When N on O's site next to a vacancy of Al in rhombohedral LaAlO3 (R-3c) is calculated with HSE06 hybrid DFT (remark: shallow levels aren't counted), the lowest charge at which the defect is stable is -4 e.
When Zr on Ga's site next to a vacancy of O in beta-Ga2O3 (C2/m) is calculated with HSE06 hybrid DFT (remark: shallow levels aren't counted), the lowest charge at which the defect is stable is 0 e.